First-principles data

Crystal	Case	Method	Remark	Result
free-standing Hf0.5Zr0.5O2 slab (parent phase: monoclinic P21/c, orientation: (100), cation layers: 2)	bare, with alternating planes of hafnium and zirconium	HSE06 on r²SCAN+rVV10 geometries	not checked against measurements	γ_surf (mean of both faces) 1.58 J/m2; excess energy over the monoclinic bulk crystal (space group P21/c) 1349.8 meV per cation; absolute electrostatic potential energy difference between the vacuum regions on either side of the slab 0.00 eV
isolated slab with 8 metal-atom layers built from bulk antipolar Pbca ZrO2 in the (011) orientation	Miller indices referred to a 10.1 × 5.3 × 5.1 Å cell, 3 H2O adsorbed per 74 Å² surface cell on each side	r²SCAN on r²SCAN+rVV10 geometries	the same calculation in r2SCAN+rVV10 missed its lab check	γ_surf (mean of both faces, relative to the crystal and free H2O at 0 K) 0.51 J/m2; E_ads per H2O on the clean slab (negative if exothermic) -1.841 eV
a free-standing (001) film of 6 cation layers cut from polar orthorhombic (Pca21) HfO2	polar axis c, with 1 × (O replaced by N on the positive face and H⁺ added on the negative face) per 26 Å² cell	HSE06 on r²SCAN+rVV10 geometries	not checked against measurements	γ_surf (mean of both faces, relative to the crystal and free NH3 and H2O at 0 K) 2.33 J/m2; energy above the monoclinic bulk (space group P21/c), with NH3 and H2O referenced to the free molecules at 0 K 706.5 meV per cation; bulk energy of the parent phase with respect to monoclinic P21/c bulk 72.4 meV per cation
a free-standing (10-10) film of 4 cation layers cut from hexagonal (P-3m1) La2O3	indexed on a 3.9 × 3.9 × 6.1 Å cell, bare	HSE06 on r²SCAN+rVV10 geometries	not checked against measurements; it may have no barrier to the lower form; only metastable	γ_surf (mean of both faces) 1.33 J/m2; energy relative to the bulk hexagonal (P-3m1) phase 495.1 meV per cation; absolute electrostatic potential energy difference between the vacuum regions on either side of the slab 0.03 eV